Computed values

an added molybdenum atom in amorphous SiO2 of low density (q = 0 e, averaged over the simulation cells) was studied in PBEsol on r2SCAN geometries (remark: not checked against measurements; the glass is a bond-switching model; an electronic state is unsure), where its E_m for migration 10 Å away from the lowest-energy site equals 1.79 eV.
wurtzite-type AlN with indium substituted on 16.7% and lanthanum on 16.7% of the cation sites (unstressed, disorder represented by a single Al32In8La8N48 quasirandom cell) was studied in HSE, where its ε_11^S (static, ⊥ c) equals 11.54 and its c-axis static dielectric constant, strain-clamped equals 13.40.
A substitutional scandium impurity at the aluminum site complexed with a substitutional boron impurity at the aluminum site in 2H-AlN (charge -1, spin 1/2, about C1 symmetry, nucleus: Al with 4 N at 1.82 to 1.90 Å, 3.25 Å from the atom with the most spin) was studied in PBEsol on HSE06 geometries, where its ²⁷Al quadrupolar coupling constant equals -3.88 MHz and its Voronoi atomic spin population ρ equals 0.012 electrons.
Within PBE0-D3(BJ) on r2SCAN+rVV10 geometries, the reaction Si-CH3 + CH3OH → Si-OCH3 + CH4 of one molecule with one Si-CH3 bond in organosilicate glass (SiCOH) with CH3/Si = 1/3 (Si30C10O55H30 model) (for one representative 1.84 Å Si–C bond, attacked Si coordinated by 3 O and 1 C, leaving C by 3 H and 1 Si, at 109°, 111° and 112° to the breaking bond) (remark: not checked against measurements; the glass is a bond-switching model) is found to have a pre-reactive complex energy relative to the separated reactants (free molecule and empty glass) of -0.36 eV.
gas-phase electron-impact loss of the Me-amd ligand as a rearranged cation from Pd(OH)(Me-amd), leaving neutral Pd(OH) with 2 e⁻ in the final state (Me-amd: N,N'-dimethylacetamidinato) was studied in r2SCAN-D4//ωB97X-D3(BJ) (remark: not checked against measurements), where its thermochemical threshold at 0 K equals 11.22 eV.
the splitting of surface-bound SiHCl3 into adsorbed SiCl3 and one hydrogen adatom on the silicon-terminated (111) face of NiSi2 precovered with 15.6 nickel atoms per square nanometer (slab area 1.15 × 10⁻¹⁴ cm² per cell) was studied in harmonic transition-state theory on optB88-vdW//rev-vdW-DF2 (remark: the same calculation in rev-vdW-DF2 missed its lab check on clean surfaces' barriers; only an estimate, as no saddle converged; may be too fast, as any rise to the separated fragments isn't counted; a reactant or product has no intact minimum), where its log10 k_b (s⁻¹ per site, unit coverages) at 300 °C equals 11.8.
Within r²SCAN, an additional Cl atom in a-Ta50C25N25 (in one simulation cell, at the energetically most favorable site, 2.49, 2.53 and 3.08 Å from neighboring Ta atoms) (remark: a most stable site has a host atom moved to another place, and a lower one may have been missed; a learned potential made the glass) is found to have a wavenumber of the lowest of three localised chlorine modes in a rigid host of 174 cm-1, a second-highest of the three vibrational frequencies of Cl in the frozen host of 244 cm-1 and a chlorine vibrational wavenumber in the fixed host (highest of three modes) of 277 cm-1.
TS3, NH3-assisted Ge-Si hydrolysis of GeH(OH)2-SiH3 (SiGe cluster), aq. (3 further explicit waters, etchant at 1 mol/L, associative path; at this point: H transfer) was studied in ωB97M-V/SMD//B3LYP-D4, where its intrinsic atomic orbital (IAO) charge on the Ge center equals 1.47 e and its IAO atomic charge on the departing Si atom equals -0.02 e.
The aluminum–vacancy pair moving on the silver sublattice in fcc Ag (path: the lowest for long-range travel) was studied in r²SCAN (remark: a rival form or path lies close; the same calculation in PBEsol missed its lab check), where its lowest eigenvalue of the saddle-point elastic dipole tensor relative to the orientation-averaged ground state (positive for lattice expansion) equals -0.1 eV, its intermediate principal value of the saddle-point elastic dipole tensor relative to the orientation-averaged ground state (positive = expansive) equals 0.3 eV and its max. principal value of the migration dipole tensor, transition state minus orientational average of the ground state (> 0 for expansion) equals 4.6 eV.
CH2CH* → CH2C* + H* on the Al-terminated NiAl(100) surface was studied in harmonic transition-state theory on optB88-vdW//rev-vdW-DF2 (remark: the same calculation in rev-vdW-DF2 missed its lab check on barriers), where its decadic logarithm of the forward rate coefficient in s⁻¹ at 200 °C equals -1.2, its decadic logarithm of the forward rate coefficient in s⁻¹ at 300 °C equals 1.4, its decadic logarithm of the forward rate coefficient in s⁻¹ at 400 °C equals 3.2 and its log10 k_b (s⁻¹ per site, unit coverages) at 300 °C equals 2.2.
the pre-reactive complex for the protonolysis reaction MoClF3 + HF → MoF4 + HCl in the gas phase (spin triplet) was studied in ωB97X-D3(BJ), where its hydrogen–chlorine distance for the bond that the reaction forms equals 2.45 angstrom and its MBO(H–Cl) for the bond formed during the reaction equals 0.05.
Within LAK ΔSCF on r2SCAN geometries, an In atom (with a share of the trapped electrons; neighbours O at 2.11, 2.23, 2.24, 2.25 and 2.41 Å; nearest metal In at 2.93 Å; 1.97 Å from the defect) at an O vacancy (charge 0; the missing O was bonded to 2 In and 1 Ga; nearest metals In at 1.5 Å, In at 2.0 Å, Ga at 2.1 Å, Ga at 3.2 Å and Zn at 3.4 Å) in a-In–Ga–Zn–O with cation ratio In:Ga:Zn = 2:1:2 (remark: not checked against measurements; a learned potential made the glass) is found to have an In 3d binding energy relative to the average for indium in the defect-free film of -0.49 eV.
Within HSE06 on r2SCAN geometries, a Zn atom (bonded to 4 O; 3.74 Å from the defect) at interstitial H (charge -1; as a hydroxyl; nearest metals Ga at 2.3 Å, Ga at 2.4 Å, Ga at 2.6 Å, Zn at 2.7 Å and Ga at 3.1 Å) in amorphous Ga-Zn oxide (Ga:Zn = 5:1) (remark: such values missed their lab check; a learned potential made the glass; metals trap two of the electrons) is found to have a ⁶⁷Zn NMR quadrupolar coupling parameter C_Q of 35.8 MHz.
Within r2SCAN+rVV10, a Ge dangling bond bonded to two Si atoms and one Ge atom near the interface between SiO2 and fully relaxed Si0.25Ge0.75(001) (0.9 Å into the Si0.25Ge0.75 from interface 1, total charge 0, reaction: Ge• + H2O → Ge-OH + H) (remark: one path at one site in one model; the released atom ends up bonded, not free; the products have a lower arrangement; not checked against measurements) is found to have a final-state energy on the reaction path, measured from the unreacted neutral dangling bond and isolated H2O of 0.13 eV.
gaseous Y(OH)(OiPr)2⁺ (doublet, cation of: hydroxodiisopropoxoyttrium) was studied in ωB97X-D3(BJ), where its lowest Hirshfeld spin population on one isopropoxo ligand equals 0.01 and its highest Hirshfeld spin population on one isopropoxo ligand equals 0.97.
Ru on Pb's site in galena (PbS) in Fm-3m was studied in HSE (remark: this method missed its lab check on levels), where its FWHM at 300 K of the luminescence from hole capture by a centre of charge 0 equals 0.25 eV.
Within transition-state theory with Eckart tunneling on r2SCAN-D4//ωB97X-D3(BJ), the ligand redistribution GeCl3CH2CH3(g) + Zn(C2H5)2(g) → GeCl2(CH2CH3)2(g) + Zn(C2H5)Cl(g) (remark: not checked against measurements) is found to have a log₁₀[k_∞(100 °C)/(cm³ molec⁻¹ s⁻¹)] of -25.3, a log₁₀[k_∞(200 °C)/(cm³ molec⁻¹ s⁻¹)] of -23.4, a log₁₀[k_∞(300 °C)/(cm³ molec⁻¹ s⁻¹)] of -22.2 and a log₁₀[k_∞(400 °C)/(cm³ molec⁻¹ s⁻¹)] of -21.3.
La-substituted polar orthorhombic ZrO2 with La on 6.25% of cation sites and 1.56% of the O sites vacant to compensate it ((111)-oriented film at -2% epitaxial strain, biaxial, one Zr30La2O63 special quasirandom structure, uniform switching through the Pbcm phase, oxygen ions passing through the cation planes) was studied in r²SCAN (remark: not checked against measurements), where its polarisation switching barrier equals 125.5 meV per formula unit, its energy of the switched state relative to the initial state, with the dopant sites unchanged equals 12.6 meV per formula unit and its P_sp (half the switching charge along c) equals 65.6 μC/cm2.
Within r2SCAN on r2SCAN+rVV10 geometries, a Cl atom (bonded to 3 Cu of the surface; one of 2 alike) of the adsorbed product of the step MoCl4* → MoCl3* + Cl* (earlier: MoCl5 dissociates at its bond to Cl) on bare (111)-oriented copper surface (surface coverage 1.14 nm⁻²) (remark: the product may have lower forms) is found to have a ground-state Bader charge of Cl of -0.53 e, an atoms-in-molecules (AIM) charge on Cl with the core vacancy present and its charge counted of -0.02 e and a number of electrons gained by the adsorbate on core-hole formation from Bader analysis, which overestimates the charge transfer of 0.61.
A Ga atom (bonded to 6 O; 2.58 Å from the defect) at interstitial H (charge -1; as a hydroxyl; nearest metals Ga at 2.3 Å, Ga at 2.6 Å, In at 2.7 Å, Ga at 2.8 Å and Ga at 3.1 Å) in In-Ga-O in the amorphous phase (In:Ga at. ratio 1:5) was studied in r²SCAN (remark: not checked against measurements; a learned potential made the glass; metals trap two of the electrons, and in HSE06 such forms are almost never as stable as charge +1; without the cell's charged background, about 0.2 eV higher per unit of positive charge; with the core hole its sign may differ), where its ΔE_B(Ga 1s, initial state) with respect to the pristine-film Ga average equals -0.58 eV and its initial-state Ga 1s core-level binding energy shift relative to the same atom in the defect-free structure equals 0.10 eV.
Within rev-vdW-DF2, Al_Ta in ε-TaN(10-11) (N termination, site depth 3.7 Å) is found to have an Al z-coordinate relative to the top atoms of the clean slab (positive towards vacuum) of -3.70 angstrom, an off-centre displacement of the aluminum atom of 0.01 angstrom, a distance between Al and the closest N atom of 2.08 angstrom, a Bader charge on Al of 2.37 e and a maximum host-atom displacement of 0.07 angstrom.
the dissociation step O2(a) → 2 O(a) over Rh(211) with an acac surface density of 1.7 nm⁻² (1.78 nm² cell, acac: acetylacetonate) was studied in harmonic transition-state theory on RPBE//rev-vdW-DF2 (remark: any barrier to entering the layer is left out), where its log10(s_r) at 300 °C, with s_r the reactive sticking coefficient without blocking by the layer equals 0.0.
Within ωB97M-V//r2SCAN+rVV10, the ligand transfer F* + HI → I* + HF, which hands I to a top Al atom (originally bonded to 4 F and 2 O) on amorphous AlOF model (periodic surface cell, 1.39 nm² in area) (remark: not checked against measurements; one site of one small amorphous model; the starting site has a lower form) is found to have a binding energy of the reactant on the surface before reaction (negative if bound) of -0.61 eV, an E_rxn, isolated reactants to isolated products of 0.44 eV, a reaction energy with products still adsorbed, relative to the separated reactants of 0.33 eV and an energy to desorb the gaseous product of 0.11 eV.
Within HSE, a substitutional oxygen impurity at the nitrogen site complexed with a substitutional lithium impurity at the gallium site in hexagonal GaN (charge 0, spin 1/2, about Cs symmetry, nucleus: N with 4 Ga at 1.95 to 1.96 Å, 2.99 Å from the atom with the most spin, mean of 2 alike) is found to have an a_iso(¹⁴N) of 3.96 MHz, a ¹⁴N dipolar HFCC A_dip (A∥ = A_iso + 2A_dip) of 2.53 MHz, a ¹⁴N nuclear quadrupole coupling constant of 0.23 MHz, an asymmetry parameter η of 0.27, a Voronoi atomic spin population ρ of 0.044 electrons and an atomic s spin population ρ_s (PAW sphere) of 0.002 electrons.
A substitutional silver impurity at the indium site in c-In2O3 (In site, CN = 6 (O), d_avg = 2.18 Å, M = 1 μB (q = +1), 0 μB (q = 0), metastable at q = 0) was studied in HSE, where its mass-weighted displacement ΔQ between charge states +1 and 0 equals 2.32 amu^½ Å and its largest single-atom relaxation between charge states +1 and 0 equals 0.27 angstrom.
Within r2SCAN+rVV10, the band of the Hf-O stretch of OH bonded to Hf (mixed with the motion of the slab's own bonds; torsion of OH bonded to Hf; one mode per cell) at the reacting site before the step O-H* + ZrCl4 → O-ZrCl3* + HCl on hydroxylated (-111) surface of monoclinic HfO2 with 2.3 terminal OH/nm² and 2.3 bridging OH/nm² (computational cell 1.3 nm² in area) (remark: less sure, as it couples to atoms that were held) is found to have an assigned motion's contribution to the vibrational band of 54 %.
Within r2SCAN+rVV10, C54-TiSi2(001), restructured from the clean surface, after adsorbing 3.8 Br per nm² (periodic surface cell, 1.57 nm² in area) (remark: a rebuilt layer, which a real surface needn't reach) is found to have a back-bond scission count per cell of 15.
A substitutional bromine impurity at the phosphorus site in zinc-blende AlP in F-43m was studied in r²SCAN, where its Bader charge of the Br atom in charge state +2 equals -0.89 e, its Bader charge of the Br atom in charge state +1 equals -0.92 e and its Bader charge of the Br atom in charge state 0 equals -0.89 e.
Within optB88-vdW//rev-vdW-DF2, the reaction Al(Me-amd)(CH3)2* → Al(CH3)2* + Me-amd* on Co(0001) (Me-amd: N,N'-dimethylacetamidinate) (remark: the same calculation in rev-vdW-DF2 missed its lab check; the top lies below the separated reactants or products) is found to have an activation energy (E_a) relative to the adsorbed reactant state of 0.32 eV and an apparent activation energy relative to the gas-phase reactant of -1.42 eV.
A Ge atom (bonded to 2 Si at 2.38 Å and 2 Ge at 2.42 to 2.44 Å; 4.4 Å from the defect's centre; 0.7 Å into the Si0.5Ge0.5 from the interface) at interstitial H (charge -1; 0.5 Å into the Si from the interface) in a stack of pseudomorphic Si0.5Ge0.5/Si(001) was studied in HSE (remark: one small model of the interface), where its ground-state Ge partial charge from intrinsic atomic orbitals equals -0.04 e.
Within GGA-PBEsol, Y at the coincidence interface of Cu(111) with Al-terminated α-Al2O3(0001) (one solute atom per 0.72 nm², matched at 13:4 surface cells, rotated by 13.9°, Al2O3 strained by -4.2% and -4.2%) (remark: the same calculation in r2SCAN missed its lab check; an idealized interface, with no sites tried inside the Al2O3; the cell's two interfaces act on each other across the thin layer; a lower, rearranged form isn't counted; the fracture surfaces are metastable) is found to have a Rice-Wang strengthening energy per solute atom (positive = strengthening, negative = embrittling), solute remaining on the Cu surface of 1.22 eV.
Within r2SCAN ΔSCF on r2SCAN+rVV10 geometries, a C atom (bonded to O and Co; one of 2 alike) of intact adsorbed CoCp(CO)2 on bare MgO(100) (coverage 0.71 per nm²) (remark: not checked against measurements) is found to have an initial-state part of the C 1s shift (relative to C bonded to O and Co in gaseous CoCp(CO)2) of 0.70 eV.